Simulation summary

LAK on r2SCAN geometries run on amorphous Ga-Zn-O with Ga:Zn = 1:2, Ga atom (bonded to 4 O; 3.49 Å from the defect) at an O vacancy holding one H (charge +1; as H on metal; the missing O was bonded to 1 Ga and 3 Zn; nearest metals Ga at 1.8 Å, Zn at 1.9 Å, Zn at 2.4 Å, Zn at 3.0 Å and Zn at 3.2 Å) (remark: such values missed their lab check; a learned potential made the glass) finished: gallium-71 quadrupolar coupling C_Q = 21.0 MHz
HSE06 on r2SCAN geometries run on amorphous In-Ga-Zn oxide (In:Ga:Zn = 1:3:2), Ga atom (bonded to 4 O at 1.81 to 1.93 Å), defect-free, quenched sample 4 (remark: such values missed their lab check; a learned potential made the glass; the sign means little, as η is near 1) finished: gallium-71 quadrupolar coupling C_Q = 17.2 MHz
HSE06 on r2SCAN geometries run on amorphous phase of In-Ga-Zn-O with 2:1:2 cation stoichiometry, Ga atom (bonded to 4 O; 3.78 Å from the defect) at an O vacancy holding two H (charge 0; as two H on metals; the missing O was bonded to 2 In, 1 Ga and 1 Zn; nearest metals Zn at 1.9 Å, In at 2.2 Å, Ga at 2.3 Å, In at 2.6 Å and Zn at 3.1 Å) (remark: such values missed their lab check; a learned potential made the glass; includes a lasting rearrangement of the glass; the sign means little, as η is near 1) finished: gallium-71 quadrupolar coupling C_Q = 9.8 MHz
HSE06 on r2SCAN geometries run on amorphous form of InGaZnO4, Ga atom (bonded to 4 O; 3.01 Å from the defect) at an O vacancy (charge +2; the missing O was bonded to 2 In and 2 Zn; nearest metals Zn at 2.2 Å, In at 2.4 Å, In at 2.4 Å, Ga at 3.0 Å and Zn at 3.5 Å) (remark: such values missed their lab check; a learned potential made the glass; includes a lasting rearrangement of the glass) finished: gallium-71 quadrupolar coupling C_Q = -11.9 MHz
r²SCAN run on amorphous phase of In-Ga-Zn-O with 2:2:1 cation stoichiometry, Ga atom (bonded to 5 O; to 4 O without the defect; 2.38 Å from the defect) at interstitial H (charge -1; as a hydroxyl; nearest metals Ga at 2.4 Å, In at 2.6 Å, In at 2.7 Å, In at 3.2 Å and In at 3.2 Å) (remark: such values missed their lab check; a learned potential made the glass; metals trap two of the electrons, and in HSE06 such forms are almost never as stable as charge +1; includes a lasting rearrangement of the glass; the sign means little, as η is near 1) finished: gallium-71 quadrupolar coupling C_Q = -11.3 MHz, quadrupolar asymmetry parameter η_Q = 0.99
r²SCAN run on amorphous phase of In-Ga-Zn-O with 1:3:6 cation stoichiometry, Ga atom (neighbours O at 1.85, 1.88 and 1.92 Å; H at 1.56 Å; nearest metal Zn at 2.88 Å; 1.56 Å from the defect) at interstitial H (charge -1; as H on metal; nearest metals Ga at 1.6 Å, Zn at 2.1 Å, In at 2.7 Å, Zn at 3.2 Å and Ga at 3.3 Å) (remark: such values missed their lab check; a learned potential made the glass; usually not the lowest form at this charge; includes a lasting rearrangement of the glass) finished: gallium-71 quadrupolar coupling C_Q = -23.1 MHz, quadrupolar asymmetry parameter η_Q = 0.26
LAK on r2SCAN geometries run on amorphous Ga-Zn-O with Ga:Zn = 1:1, Ga atom (bonded to 4 O; 2.24 Å from the defect) at interstitial H (charge -1; as H on metal; nearest metals Zn at 1.6 Å, Ga at 2.2 Å, Ga at 2.4 Å, Ga at 2.9 Å and Ga at 3.0 Å) (remark: such values missed their lab check; a learned potential made the glass; usually not the lowest form at this charge; the sign means little, as η is near 1) finished: gallium-71 quadrupolar coupling C_Q = -22.8 MHz
r2SCAN with semicore states run on amorphous phase of In-Ga-Zn-O with 2:1:1 cation stoichiometry, Ga atom (bonded to 4 O at 1.83 to 1.92 Å), undefected host, quenched structure no. 3 (remark: such values missed their lab check; a learned potential made the glass) finished: gallium-71 quadrupolar coupling C_Q = -19.6 MHz
HSE06 on r2SCAN geometries run on amorphous In-Ga-O with In:Ga = 1:2, Ga atom (bonded to 5 O at 1.85 to 2.02 Å), undefected host, quenched structure no. 1 (remark: such values missed their lab check; a learned potential made the glass; the sign means little, as η is near 1) finished: gallium-71 quadrupolar coupling C_Q = 10.8 MHz
LAK on r2SCAN geometries run on amorphous form of Ga2O3, Ga atom (bonded to 6 O; 4.00 Å from the defect) at an O vacancy (charge 0; the missing O was bonded to 3 Ga; nearest metals Ga at 1.4 Å, Ga at 1.5 Å, Ga at 2.3 Å, Ga at 3.2 Å and Ga at 3.6 Å) (remark: such values missed their lab check; a learned potential made the glass) finished: gallium-71 quadrupolar coupling C_Q = -18.1 MHz
HSE06 on r2SCAN geometries run on amorphous phase of In-Ga-Zn-O with 3:2:1 cation stoichiometry, Ga atom (bonded to 5 O; 3.30 Å from the defect) at interstitial H (charge +1; as a hydroxyl; nearest metals In at 2.4 Å, In at 2.6 Å, Ga at 2.6 Å, Ga at 2.6 Å and Zn at 2.7 Å) (remark: such values missed their lab check; a learned potential made the glass) finished: gallium-71 quadrupolar coupling C_Q = -13.8 MHz
LAK on r2SCAN geometries run on amorphous In-Ga-O with In:Ga = 1:5, Ga atom (bonded to 4 O at 1.83 to 1.97 Å), undefected host, quenched structure no. 2 (remark: such values missed their lab check; a learned potential made the glass) finished: gallium-71 quadrupolar coupling C_Q = 18.5 MHz